r²SCAN predicts that GeSi9 (space group R3m) has a hole eff. mass (directional harmonic avg.) of 0.207 m₀.
r²SCAN gives monoclinic ordered Cd0.5Hg0.5S (space group Cm, no. 8) (-0.5% uniaxial strain parallel to [100]) a hole eff. mass (directional harmonic avg.) of 0.235 m₀, a strain energy of 0.110 meV atom⁻¹ and a tension-positive uniaxial stress of -0.227 GPa.
r²SCAN gives an isolated sheet of AlCl3 (ε_biax = -1% in plane) (remark: doubtful) a hole eff. mass (directional harmonic avg.) of 1.883 m₀.
r²SCAN gives orthorhombic ordered AlAs0.125P0.125Sb0.75 (space group Amm2, no. 38) (shear strain of +1.8% between the [001] and [100] directions) (remark: doubtful) a hole eff. mass (directional harmonic avg.) of 0.338 m₀.